First-principles data

MACE-MPA-0 (machine-learned potential) run on Ru₂GeSi (P2₁, no. 4), [100] axis strained uniaxially by +4.5% finished: volume = 14.2 Å³/atom